Computed values

monoclinic (P21/c) HfO$_2$ where Nb occupies 3.12% of the cation sites and N occupies 1.56% of the anion sites (relaxed lattice parameters and positions (zero stress), one Hf$_{31}$NbO$_{63}$N SQS, no configurational averaging) was studied in r2SCAN+rVV10 (remark: not checked against measurements), where its calculated band gap (counting any defect levels) equals 3.69 eV.

Within LDA + Kubo-Greenwood on PBEsol geometries, randomly placed Al vacancies in LiAl in Fd-3m (6.2 per 100 lattice sites, or 12% of the Al sites, atoms at rest, averaged over directions) (remark: not checked against measurements; many defects may have changed form on relaxing) is found to have a residual resistivity of 115 μΩ cm and a residual resistivity per defect concentration of 18 μΩ cm per % of sites.

Within r2SCAN+rVV10, the reaction Si-C + H2O → Si-OH + H-C of one molecule with one Si-C bond in hydrogenated amorphous silicon carbide (SiC:H) with 42% H (modelled as Si40C44H60) (at one 1.91 Å bond picked for a low product, with the attacked Si bonded to 1 H and 3 C, and the leaving C to 1 H and 3 Si at angles of 101°, 103° and 131° to the bond, before the molecule comes) (remark: the glass is a bond-switching model) is found to have a Bader charge of the attacked Si of 2.72 e and a Bader charge of the leaving C of -2.05 e.

Mg-doped wurtzite ZnO with Mg on 8.33% of cation sites (stress-free, single Zn$_{44}$Mg$_4$O$_{48}$ special quasirandom structure, collective polarization reversal through the hexagonal-BN-like intermediate) was studied in HSE06 on r2SCAN+rVV10 geometries (remark: not checked against measurements), where its switching barrier equals 116.0 meV per formula unit.

The point defect $\mathrm{Al_{Cu}}$ in AlCu$_3$ in Pmmn (2b Cu sublattice, a axis shorter than b axis) was studied in RPBE + dilute-defect thermodynamics (remark: not checked against measurements), where its effective formation energy at low temperature (stoichiometric crystal) equals 0.35 eV.

Within harmonic transition-state theory on rev-vdW-DF2, Mo(NH$_2$)Cl$_3$* → Mo(NH$_2$)Cl$_2$* + Cl* on the Mo/N-terminated β-Mo$_2$N(001) surface (remark: this method missed its lab check on barriers) is found to have a log10 of the forward rate constant in s⁻¹ (200 °C) of 7.8, a log10 of the forward rate constant in s⁻¹ (300 °C) of 8.7, a log10 of the forward rate constant in s⁻¹ (400 °C) of 9.3 and a log10 of the backward rate constant in s⁻¹ (300 °C, per site at unit coverages) of 9.3.

the gas-phase dissociative ionization e⁻ + Rh(hfac)(C2H4)2 → Rh(C2H4)2 + hfac⁺ (rearranged) + 2 e⁻ (hfac: hexafluoroacetylacetonato) was studied in B2GP-PLYP-D3(BJ)//ωB97X-D3(BJ) (remark: not checked against measurements), where its thermochemical threshold energy at 0 K equals 14.35 eV.

Within PBEsol on HSE06 geometries, the point defect $\mathrm{Mn_{In}}$ in bixbyite In$_2$O$_3$ in Ia$\bar{3}$ (charge +1, spin 3/2, on the In site with 6 O at a mean 2.18 Å, about S6 symmetry, nucleus: In with 6 O at 2.11 to 2.22 Å, 3.82 Å from the atom with the most spin, mean of 6 alike) is found to have a quadrupole coupling eQVzz/h of ¹¹⁵In of -132 MHz and a net spin on the atom (in its Voronoi cell) of 0.002 electrons.

Within scalar-relativistic r2SCAN, a neutral S atom interacting with a neutral Rh atom in vacuum (state: lowest found, energy reference: free atoms) (remark: not checked against measurements) is found to have an interaction energy (0.25 Å apart) of 7773.9 eV, an interaction energy (0.3 Å apart) of 5141.6 eV, an interaction energy (0.35 Å apart) of 3578.9 eV, an interaction energy (0.4 Å apart) of 2506.9 eV, an interaction energy (0.45 Å apart) of 1790.1 eV and an interaction energy (0.5 Å apart) of 1312.8 eV.

The ligand transfer Cl* + BBr3 → Br* + BClBr2, which hands Br to a top Hf atom (originally bonded to 4 O and 3 Cl) on chlorinated m-HfO$_2$($\bar{1}$11) with 9.2 Cl/nm² (1.31 nm² supercell) was studied in RPBE//r2SCAN+rVV10 (remark: r2SCAN+rVV10 missed its lab check on barriers; a far lower form of the product probably exists; a lower path may exist; includes the strain of a crowded layer), where its reverse barrier (from the adsorbed products) equals 1.66 eV.

TiN in Fm$\bar{3}$m (tensile axis ∥ [111], all other σ$_{ij}$ = 0) was studied in r²SCAN, where its volume change (at 15% tensile strain) equals 9.0 %.

Within HSEsol, $\mathrm{Va_{Ca}}$–$\mathrm{H_{i}}$ in α-CaF$_2$ (lowest-energy configuration for each charge state) (remark: not checked against measurements) is found to have a relaxation volume (charge 0) of 4.6 Å³.

the gas-phase EI fragmentation WCl$_2$Br$_2$ + e⁻ → [WCl$_2$Br]⁺ + Br + 2e⁻ was studied in ωB97M-V//ωB97X-D3(BJ) (remark: not checked against measurements; a ground state's spin is unsure), where its thermochemical threshold energy at 0 K equals 11.34 eV.

the reduction half-reaction [FeF$_2$(H$_2$O)$_4$]⁺ + e⁻ → [FeF$_2$(H$_2$O)$_4$] in water was studied in PBE0-D3(BJ)/SMD//B3LYP-D4 with no outer waters and a literature proton hydration energy (remark: the same calculation in ωB97M-V/SMD missed its lab check; the method's mean absolute error on like measurements is 0.38 V), where its standard reduction potential vs SHE equals 0.49 V.

Within r2SCAN on HSE06 geometries, interstitial C next to interstitial C in C in Fd-3m (charge -1, spin 1/2, about C1 symmetry, nucleus: C with 3 C at 1.28 to 1.41 Å, part of the defect, 2.36 Å from the atom with the most spin) is found to have a net spin on the atom (in its Voronoi cell) of -0.005 electrons.

Within RPBE//rev-vdW-DF2, an adlayer of CH2CHCH2 on Si-terminated PtSi(011) (axes b < a < c) (1.58 nm² cell) (remark: not checked against measurements; the surface itself rearranges) is found to have a mean formation energy per adsorbate (7.6 per nm², against CH4(g) and H2(g)) of 4.07 eV.